Relaxed structures from a DFT study of Ti on Ga's site at the As core of the 90° Shockley partial in GaAs (F-43m)

They can include metastable forms and reference structures, such as a clean host or a free molecule. Learned potentials proposed many of the starting structures, and made any amorphous part.

The defect in the dipole's cell (As288Ga287Ti, net moment 1 μB), relaxed in r2SCAN:
576
Lattice="19.6274 -19.6999 0.0151 21.968 19.6999 -0.0305 0 0 16.0337" pbc="T T T"
Ga 22.724 -15.998 0.009
As 22.624 -13.541 0.006
Ga 18.01 -12.702 0.008
As 10.985 -10.234 0.015
As 17.974 -10.243 0.006
Ga 20.294 -9.431 0.004
As 20.326 -6.973 0.005
As 27.194 -7.001 -0.002
Ga 22.642 -6.153 0.002
Ga 29.498 -6.221 0.017
Ga 8.594 -6.112 0.015
As 29.542 -3.766 0.01
As 36.206 -3.778 0
As 8.501 -3.657 0.016
As 22.763 -3.692 0
Ga 3.806 -2.865 0.014
Ga 18.192 -2.864 0
Ga 25.082 -2.865 -0.007
As 18.537 -0.421 0
Ga 1.099 0.416 0.023
As 21.148 2.872 -0.004
As 35.452 2.855 -0.002
As 14.362 2.999 -0.01
Ga 16.644 3.75 -0.001
Ga 23.48 3.707 -0.006
Ga 37.764 3.724 -0.018
As 30.61 6.131 0.012
As 16.713 6.185 0.005
As 23.587 6.162 -0.003
Ga 19.005 6.992 -0.002
Ga 25.918 6.973 0.001
Ga 32.951 6.981 -0.01
As 12.132 9.407 -0.012
As 19.023 9.439 0.003
As 25.95 9.435 -0.002
Ga 14.427 10.205 0.026
Ga 21.319 10.266 -0.006
Ga 28.274 10.262 0.008
As 21.277 12.721 -0.009
As 28.246 12.726 -0.007
Ga 16.676 13.475 -0.004
Ga 23.581 13.544 -0.012
As 23.468 15.999 -0.021
Ga 18.832 16.805 -0.015
As 3.441 -0.416 0.078
Ga 7.907 0.397 0.058
Ga 30.603 3.654 0.059
As 14.396 12.646 0.07
Ga 31.846 -3.038 0.199
Ga 13.889 0.617 0.269
As 32.327 -0.622 0.65
Ga 11.645 0.607 1.302
As 34.627 -0.584 1.754
Ga 12.179 -6.044 1.942
As 12.241 -3.564 1.851
As 28.903 -0.548 1.942
Ga 24.334 0.424 1.93
As 10.972 2.929 1.894
Ga 8.705 7.005 1.945
As 16.982 -16.809 2.009
Ga 19.288 -15.982 2.015
As 19.172 -13.53 2.011
As 26.046 -13.51 1.988
Ga 14.499 -12.707 2.013
Ga 21.478 -12.716 2.009
As 21.439 -10.262 2.006
As 28.305 -10.263 1.989
As 14.481 -10.234 2.007
Ga 30.613 -9.513 2.003
Ga 9.819 -9.381 2.027
Ga 16.814 -9.416 2.013
Ga 23.74 -9.439 2.007
As 30.598 -7.085 2.012
As 16.846 -6.952 2.018
As 23.764 -6.988 2.005
As 9.829 -6.891 2.015
Ga 26.068 -6.19 2.001
Ga 19.182 -6.145 2.011
As 5.021 -3.669 2.026
As 19.308 -3.687 2.016
As 26.149 -3.737 1.998
Ga 28.447 -2.968 2.018
Ga 35.066 -3.003 2.012
Ga 21.644 -2.855 2.001
Ga 14.685 -2.806 1.978
As 21.978 -0.408 1.984
Ga 17.503 0.412 2.031
Ga 39.261 0.437 1.972
As 4.238 2.87 1.998
As 17.721 2.869 2.004
As 24.65 2.871 1.985
Ga 6.493 3.75 1.96
Ga 20.024 3.699 2.003
Ga 27.029 3.659 1.99
Ga 34.199 3.664 1.997
Ga 13.214 3.817 1.968
As 27.098 6.131 1.998
As 34.137 6.138 1.988
As 13.272 6.236 2.001
As 20.131 6.155 2.002
Ga 29.444 6.942 2.032
Ga 15.575 6.983 2.009
Ga 22.439 6.987 2.001
As 15.58 9.419 2.024
As 22.473 9.445 2
As 29.467 9.431 2.012
Ga 17.868 10.243 2.007
Ga 24.788 10.27 2
As 17.825 12.692 2.007
As 24.76 12.731 1.995
Ga 20.111 13.526 1.996
Ga 27.078 13.57 2
As 19.995 15.981 1.984
Ga 22.277 16.818 1.98
As 21.947 19.275 1.985
Ga 32.878 -6.294 2.114
Ga 7.342 -2.791 2.063
As 15.213 -0.397 2.059
Ga 4.644 0.422 2.065
As 31.817 2.84 2.059
As 32.823 -3.858 2.242
As 7.028 -0.339 2.202
Ti 31.143 0.453 2.587
As 11.756 -0.36 3.632
Ga 11.192 -2.748 3.912
As 38.06 -0.422 3.914
Ga 27.704 0.365 3.894
Ga 35.676 0.435 3.884
Ga 9.86 3.797 3.923
As 9.848 6.229 3.941
As 20.439 -16.823 4.017
Ga 22.732 -15.996 4.02
As 15.684 -13.532 4.013
As 22.62 -13.546 4.014
Ga 18.006 -12.713 4.015
Ga 24.911 -12.726 4.007
As 10.985 -10.251 4.025
As 17.975 -10.254 4.012
As 24.864 -10.28 4.008
Ga 27.16 -9.485 3.999
Ga 13.31 -9.377 4.004
Ga 20.294 -9.439 4.011
As 27.154 -7.052 4.008
As 20.328 -6.981 4.01
As 13.325 -6.89 3.982
Ga 29.462 -6.34 4.019
Ga 22.641 -6.154 4.007
Ga 15.683 -6.103 4.02
Ga 8.672 -5.997 4.026
As 29.439 -3.926 4.019
As 36.219 -3.756 4.023
As 22.759 -3.698 4.003
As 15.779 -3.638 4.029
As 8.698 -3.491 4.03
Ga 3.78 -2.877 4.018
Ga 25.073 -2.877 3.998
Ga 18.162 -2.846 4.017
As 3.437 -0.423 4.017
As 25.377 -0.426 3.957
Ga 1.12 0.422 3.994
Ga 14.056 0.396 4.046
Ga 20.876 0.421 4.021
As 28.184 2.803 4.008
As 14.288 2.869 3.956
As 21.162 2.873 4.002
As 35.421 2.881 3.989
As 7.575 2.996 3.989
Ga 16.583 3.683 4.001
Ga 23.496 3.701 3.992
Ga 37.761 3.709 3.979
As 16.683 6.138 4.011
As 23.601 6.163 3.998
Ga 12.138 7.012 4.003
Ga 18.982 6.962 4.005
Ga 25.933 6.983 3.998
Ga 32.954 6.959 4.005
As 12.128 9.44 4.01
As 19.01 9.415 4.006
As 25.973 9.455 3.998
Ga 14.436 10.194 4.035
Ga 21.307 10.251 4.004
Ga 28.303 10.301 4.006
As 21.268 12.707 3.999
As 28.306 12.786 3.997
Ga 16.679 13.49 4.015
Ga 23.569 13.532 3.995
As 23.45 15.987 3.986
Ga 18.837 16.824 3.978
As 18.527 -0.404 4.074
Ga 30.615 3.588 4.098
As 30.616 6.085 4.057
As 14.416 12.625 4.073
Ga 31.643 -3.042 4.263
Ga 8.069 0.606 4.288
As 31.094 -0.657 4.887
Ga 10.308 0.597 5.327
As 28.792 -0.643 5.831
As 34.769 -0.477 5.932
Ga 39.242 0.423 5.929
As 10.943 2.92 5.905
As 16.962 -16.82 6.017
Ga 19.275 -15.995 6.02
As 19.164 -13.54 6.022
As 26.045 -13.508 6.025
Ga 14.513 -12.696 6.017
Ga 21.472 -12.725 6.02
As 21.431 -10.27 6.018
As 28.309 -10.266 6.002
As 14.487 -10.229 6.005
Ga 30.61 -9.491 6.032
Ga 9.818 -9.387 6.028
Ga 16.819 -9.42 6.014
Ga 23.731 -9.45 6.011
As 30.603 -7.062 6.042
As 16.855 -6.961 6.009
As 23.748 -7.001 6.015
As 9.827 -6.897 6.027
Ga 19.188 -6.15 6.013
Ga 26.051 -6.215 6.014
Ga 12.175 -6.047 6.007
As 26.105 -3.771 6.018
As 4.996 -3.7 6.013
As 19.316 -3.695 6.008
As 12.228 -3.561 6.005
Ga 28.398 -3.047 6.01
Ga 21.652 -2.863 6.008
Ga 35.075 -2.941 6.019
Ga 7.303 -2.811 6.013
As 21.999 -0.418 6.01
Ga 24.322 0.433 5.984
As 4.234 2.875 6.013
As 17.7 2.865 6.01
As 24.637 2.878 6
Ga 13.234 3.71 5.969
Ga 20.018 3.688 6.002
Ga 27 3.683 5.99
Ga 34.239 3.695 6.037
Ga 6.5 3.752 6.018
As 20.126 6.147 6.007
As 27.088 6.148 6.005
As 13.259 6.159 5.99
As 34.159 6.158 6.009
Ga 8.71 6.996 5.963
Ga 15.555 6.957 6.016
Ga 22.437 6.975 6.002
Ga 29.43 6.962 6.036
As 15.573 9.4 6.035
As 22.469 9.434 6.004
As 29.462 9.443 6.014
Ga 17.866 10.223 6.009
Ga 24.785 10.255 6.002
As 17.833 12.671 6.007
As 24.749 12.715 5.997
Ga 20.111 13.531 6
Ga 27.065 13.547 5.995
As 19.996 15.99 5.986
Ga 22.28 16.826 5.988
As 21.967 19.286 5.964
Ga 32.898 -6.298 6.092
Ga 14.641 -2.778 6.056
As 6.747 -0.402 6.094
Ga 4.466 0.413 6.054
Ga 17.328 0.42 6.071
As 32.868 -3.865 6.173
As 14.934 -0.329 6.196
As 31.92 2.812 6.153
Ga 32.547 0.422 6.508
As 10.196 -0.387 7.637
Ga 10.812 -2.773 7.912
Ga 27.86 0.408 7.923
Ga 35.926 0.391 7.887
Ga 9.875 3.766 7.925
As 20.433 -16.825 8.027
Ga 22.725 -15.998 8.027
As 15.682 -13.528 8.026
As 22.625 -13.541 8.024
Ga 18.005 -12.708 8.027
Ga 24.908 -12.683 8.017
As 10.981 -10.247 8.036
As 17.97 -10.248 8.024
As 24.878 -10.24 8.016
Ga 13.315 -9.411 8.013
Ga 20.29 -9.434 8.022
Ga 27.183 -9.444 8.006
As 20.322 -6.976 8.023
As 27.199 -6.996 8.018
As 13.355 -6.939 7.989
Ga 22.638 -6.155 8.021
Ga 29.504 -6.212 8.04
Ga 8.593 -6.112 8.032
Ga 15.704 -6.136 8.016
As 29.56 -3.755 8.038
As 36.223 -3.794 8.007
As 8.5 -3.657 8.033
As 15.831 -3.681 8.011
As 22.754 -3.695 8.021
Ga 3.805 -2.866 8.029
Ga 18.191 -2.866 8.016
Ga 25.07 -2.868 8.016
As 18.54 -0.422 8.014
As 25.48 -0.424 7.95
As 38.222 -0.435 7.969
Ga 1.101 0.416 8.038
Ga 20.862 0.422 7.996
As 28.185 2.847 7.986
As 35.448 2.829 8.019
As 7.631 2.877 7.998
As 21.15 2.871 8.009
As 14.363 2.999 8.006
Ga 16.645 3.75 8.015
Ga 23.483 3.704 8.004
Ga 37.759 3.715 8.005
As 30.604 6.104 8.041
As 9.843 6.2 7.961
As 16.713 6.185 8.02
As 23.588 6.16 8.01
Ga 12.14 6.973 7.992
Ga 19.006 6.992 8.013
Ga 25.918 6.97 8.012
Ga 32.94 6.963 8.013
As 12.134 9.404 8.004
As 19.022 9.439 8.017
As 25.949 9.432 8.011
Ga 14.429 10.199 8.042
Ga 21.319 10.265 8.009
Ga 28.275 10.258 8.02
As 21.276 12.72 8.006
As 28.246 12.724 8.007
Ga 16.685 13.464 8.008
Ga 23.58 13.543 8.003
As 23.467 15.998 7.993
Ga 18.844 16.8 7.997
As 3.442 -0.416 8.093
Ga 7.905 0.396 8.075
Ga 30.586 3.618 8.094
As 14.403 12.638 8.084
Ga 31.871 -3.025 8.231
Ga 13.89 0.617 8.285
As 32.434 -0.639 8.77
Ga 11.645 0.607 9.318
As 34.727 -0.617 9.771
As 12.241 -3.564 9.867
As 10.973 2.928 9.911
As 16.985 -16.813 10.027
Ga 19.29 -15.984 10.032
As 19.173 -13.532 10.028
As 26.047 -13.51 10.005
Ga 14.474 -12.74 10.031
Ga 21.479 -12.715 10.025
As 14.467 -10.258 10.024
As 21.44 -10.261 10.023
As 28.306 -10.264 10.005
Ga 30.616 -9.518 10.019
Ga 9.817 -9.382 10.043
Ga 16.803 -9.43 10.03
Ga 23.742 -9.436 10.023
As 30.605 -7.091 10.027
As 16.839 -6.963 10.035
As 23.767 -6.984 10.022
As 9.828 -6.892 10.031
Ga 19.176 -6.151 10.029
Ga 26.071 -6.179 10.018
Ga 12.178 -6.045 9.958
As 5.019 -3.67 10.041
As 19.301 -3.691 10.034
As 26.161 -3.722 10.016
Ga 35.105 -3.038 10.03
Ga 21.636 -2.858 10.021
Ga 28.465 -2.939 10.033
Ga 14.685 -2.806 9.995
As 28.779 -0.48 9.974
As 21.964 -0.41 10.006
Ga 17.506 0.412 10.046
Ga 24.313 0.426 9.957
Ga 39.271 0.434 9.99
As 4.238 2.87 10.015
As 17.723 2.869 10.019
As 24.639 2.872 10.004
Ga 34.156 3.577 10.021
Ga 6.494 3.749 9.977
Ga 20.026 3.698 10.018
Ga 27.011 3.67 10.013
Ga 13.216 3.817 9.985
As 27.091 6.139 10.015
As 34.103 6.079 10.008
As 13.273 6.235 10.018
As 20.131 6.155 10.018
Ga 29.437 6.948 10.049
Ga 8.705 7.004 9.961
Ga 15.577 6.981 10.026
Ga 22.44 6.986 10.016
As 15.582 9.417 10.042
As 22.472 9.444 10.016
As 29.464 9.435 10.026
Ga 17.87 10.24 10.025
Ga 24.788 10.268 10.015
As 17.829 12.688 10.025
As 24.758 12.73 10.011
Ga 20.113 13.524 10.013
Ga 27.076 13.57 10.014
As 19.999 15.977 10.002
Ga 22.28 16.815 9.998
As 21.954 19.273 10.003
Ga 32.889 -6.312 10.131
Ga 7.341 -2.791 10.079
As 15.215 -0.397 10.075
Ga 4.641 0.421 10.083
As 31.707 2.773 10.146
As 7.025 -0.339 10.219
As 32.855 -3.882 10.253
Ga 31.02 0.401 10.466
As 11.757 -0.36 11.648
Ga 11.191 -2.747 11.928
As 38.075 -0.427 11.934
Ga 27.645 0.401 11.931
Ga 35.698 0.421 11.9
Ga 9.861 3.796 11.94
As 20.441 -16.824 12.034
Ga 22.733 -15.997 12.037
As 15.68 -13.538 12.029
As 22.62 -13.546 12.03
Ga 18.004 -12.715 12.03
Ga 24.912 -12.726 12.023
As 10.983 -10.254 12.039
As 17.973 -10.257 12.029
As 24.865 -10.28 12.024
Ga 27.16 -9.485 12.014
Ga 13.306 -9.381 12.019
Ga 20.292 -9.44 12.027
As 27.155 -7.051 12.022
As 20.327 -6.983 12.026
As 13.324 -6.893 11.998
Ga 29.464 -6.344 12.028
Ga 22.639 -6.155 12.024
Ga 15.681 -6.105 12.037
Ga 8.672 -5.995 12.041
As 29.454 -3.929 12.018
As 22.757 -3.699 12.02
As 15.777 -3.639 12.046
As 8.697 -3.489 12.046
Ga 3.779 -2.879 12.036
Ga 25.07 -2.877 12.015
Ga 18.159 -2.847 12.035
As 3.436 -0.424 12.037
As 25.345 -0.424 11.992
Ga 1.117 0.42 12.017
Ga 20.872 0.422 12.044
As 28.152 2.826 12.04
As 14.29 2.869 11.972
As 21.16 2.873 12.021
As 35.421 2.864 12.007
As 7.576 2.995 12.005
Ga 16.585 3.683 12.018
Ga 23.492 3.703 12.014
Ga 37.758 3.705 11.992
As 16.684 6.138 12.028
As 9.848 6.228 11.957
As 23.599 6.165 12.017
Ga 12.139 7.01 12.019
Ga 18.983 6.962 12.022
Ga 25.93 6.986 12.019
Ga 32.942 6.953 12.019
As 12.13 9.437 12.026
As 19.01 9.415 12.025
As 25.971 9.457 12.016
Ga 21.308 10.25 12.021
Ga 28.3 10.307 12.02
As 21.267 12.707 12.018
As 28.304 12.79 12.012
Ga 16.685 13.481 12.038
Ga 23.569 13.531 12.013
As 23.449 15.986 12.006
Ga 18.846 16.819 12
As 36.231 -3.767 12.055
As 18.524 -0.404 12.094
Ga 14.057 0.396 12.062
Ga 30.569 3.618 12.139
As 30.598 6.104 12.08
Ga 14.439 10.188 12.054
As 14.421 12.617 12.094
Ga 31.663 -3.054 12.249
Ga 8.068 0.605 12.305
As 31.14 -0.65 12.763
Ga 10.309 0.596 13.343
As 28.852 -0.63 13.787
As 34.775 -0.469 13.944
As 10.943 2.919 13.922
As 16.962 -16.82 14.031
Ga 19.275 -15.995 14.036
As 19.164 -13.539 14.036
As 26.045 -13.508 14.041
Ga 14.515 -12.692 14.033
Ga 21.473 -12.724 14.035
As 21.432 -10.268 14.034
As 28.308 -10.267 14.018
As 14.488 -10.226 14.02
Ga 30.61 -9.493 14.046
Ga 9.819 -9.382 14.041
Ga 16.82 -9.418 14.03
Ga 23.734 -9.447 14.026
As 16.856 -6.959 14.025
As 23.753 -6.997 14.029
As 9.827 -6.893 14.042
Ga 26.056 -6.208 14.027
Ga 19.189 -6.149 14.029
Ga 12.175 -6.045 14.022
As 26.121 -3.762 14.026
As 4.996 -3.699 14.031
As 19.317 -3.694 14.025
As 12.228 -3.56 14.021
Ga 28.419 -3.035 14
Ga 21.652 -2.863 14.027
Ga 35.068 -2.935 14.038
Ga 7.303 -2.81 14.03
As 21.994 -0.416 14.037
Ga 24.315 0.436 14.021
Ga 39.232 0.422 13.957
As 4.234 2.875 14.03
As 17.7 2.866 14.028
As 24.629 2.881 14.027
Ga 13.234 3.709 13.986
Ga 20.017 3.688 14.022
Ga 26.989 3.689 14.026
Ga 34.24 3.702 14.045
Ga 6.5 3.752 14.035
As 20.125 6.148 14.026
As 13.259 6.159 14.008
As 27.084 6.154 14.03
As 34.16 6.164 14.021
Ga 8.71 6.995 13.979
Ga 15.556 6.956 14.034
Ga 22.437 6.976 14.021
As 22.469 9.435 14.023
As 29.457 9.46 14.032
Ga 17.866 10.224 14.031
Ga 24.785 10.256 14.021
As 17.832 12.672 14.034
As 24.749 12.715 14.016
Ga 20.111 13.531 14.021
Ga 27.065 13.547 14.012
As 19.995 15.99 14.012
Ga 22.279 16.826 14.01
As 21.96 19.285 13.988
As 30.602 -7.063 14.054
Ga 32.895 -6.297 14.106
Ga 14.64 -2.777 14.073
As 6.747 -0.401 14.111
Ga 4.466 0.412 14.072
Ga 17.326 0.421 14.089
As 31.917 2.83 14.147
Ga 29.421 6.987 14.052
As 15.573 9.399 14.057
As 32.86 -3.863 14.18
As 14.932 -0.329 14.214
Ga 32.538 0.44 14.426
As 10.197 -0.387 15.654
Ga 10.813 -2.773 15.929
Ga 35.887 0.409 15.924
Ga 9.875 3.767 15.941
As 20.431 -16.825 16.043
As 15.689 -13.518 16.04
Ga 24.907 -12.685 16.033
As 24.876 -10.242 16.032
Ga 13.32 -9.402 16.028
Ga 27.181 -9.448 16.021
As 13.357 -6.932 16.005
Ga 15.707 -6.132 16.033
As 15.833 -3.678 16.028
As 25.52 -0.425 15.96
As 38.19 -0.43 15.995
Ga 20.858 0.423 16.019
Ga 27.928 0.387 15.954
As 28.212 2.839 16.003
As 7.631 2.877 16.015
As 9.842 6.201 15.978
Ga 12.14 6.976 16.009
